Formula, Case, Theory, Remark, Equilibrium charge state at any Fermi energy within the band gap of bixbyite-phase In2O3 [e]
interstitially incorporated H close to where an amorphous Al2O3 film meets bixbyite-phase In2O3(001), "depth of 1.2 Å in amorphous Al2O3 from interface 1, 1 O neighbor(s) in charge state +1, 2 In neighbor(s) in charge state -1", r2SCAN, one site in one model; shallow levels aren't counted, 1